| Compound | Space group | Functional | Shear modulus [GPa] | Young's modulus [GPa] | measured |
|---|---|---|---|---|---|
| LaP5 | #11 | r2SCAN | 26 | 64 | - |
| Be4PoTe3 | #31 | r2SCAN+rVV10 | 41 | 99 | - |
| Sc2AlN3 | #12 | r2SCAN | 75 | 198 | - |
| Na2Ni3Ge5 | Ibam | r2SCAN+rVV10 | 39 | 102 | - |
| Hf2TaNbC4 | #10 | r2SCAN | 214 | 514 | - |
| B3AsO6 | #15 | PBEsol | 10 | 25 | - |
| KSr2CuO3 | #51 | r2SCAN | 39 | 98 | - |
| TcSn15Ge31Si16S | #1 | r2SCAN | 44 | 108 | - |
| Co2CuIn7 | #139 | r2SCAN+rVV10 | 43 | 110 | - |
| Ta15C13 | #71 | PBEsol | 199 | 495 | - |
| PdHf8Sb4Te8 | #166 | r2SCAN | 26 | 68 | - |
| WSiO5 | #85 | r2SCAN+U+rVV10 | 64 | 143 | - |
| Ge3SeS2 | #62 | r2SCAN+rVV10 | 21 | 51 | - |
| Be9C3N2 | I-4m2 | r2SCAN | 140 | 342 | - |
| ZnGa5TiN7 | P1 | r2SCAN | 93 | 240 | - |
| Cs2SrTi2O6 | #139 | r2SCAN | 32 | 80 | - |
| ordered Zr0.8Ti0.2C | #166 | r2SCAN | 170 | 410 | - |
| W2CoGa | P4/nmm | r2SCAN | 115 | 293 | - |
| PdTi4Te8 | #12 | r2SCAN | 25 | 64 | - |
| SrBeF4 | #14 | r2SCAN | 31 | 81 | - |
| Y2O2(CN2) | #164 | r2SCAN | 28 | 78 | - |
| RbZr2OTe2 | #123 | r2SCAN+rVV10 | 26 | 67 | - |
| Sc7Ge2S6 | #225 | r2SCAN | 59 | 144 | - |
| TaNiB | #62 | r2SCAN | 186 | 461 | - |
| Hf9Ta7N24 | #146 | r2SCAN | 119 | 310 | - |
| ordered Mg0.8Zn0.2O | #87 | r2SCAN+rVV10 | 123 | 299 | - |
| PbS | P4/ncc | r2SCAN+rVV10 | 16 | 44 | PbS (Fm-3m): Young's modulus 70.2 GPa (300 K, ultrasonic pulse-echo); PbS (galena, Fm-3m): shear modulus 32.6 GPa (293 K) |
| Na2MgCl4 | #74 | r2SCAN+rVV10 | 6 | 18 | - |
| KNb12C6O6 | #162 | r2SCAN | 59 | 148 | - |
| Nb3Ge2N2 | #187 | r2SCAN | 69 | 186 | - |
| SrY11Zn2S10 | #12 | r2SCAN | 51 | 127 | - |
| LiAl5Sb5I | #160 | r2SCAN+rVV10 | 25 | 64 | - |